DFT results

Formula & Space group & Theory & net spin moment [Bohr magnetons per atom] \\
\hline
Ca2Rh3 & Immm & r2SCAN & 0.00 \\
La$_{2}$NiSb & Pnma & r2SCAN+rVV10 & 0.00 \\
RbAgAuCl6 & P1 & r2SCAN+rVV10 & 0.00 \\
CeMoBO6 & P21/c & r2SCAN+U & 0.11 \\
GdYbS$_{3}$ & Cmcm & r2SCAN & 0.00 \\
Sc2FeAl & P4/mmm & r2SCAN & 0.00 \\
Rb$_{2}$Cu$_{2}$PuSe$_{4}$ & C2/m & r2SCAN+rVV10 & 0.00 \\
ZnMnSi2O6 & C2/c & r2SCAN+U & 0.00 \\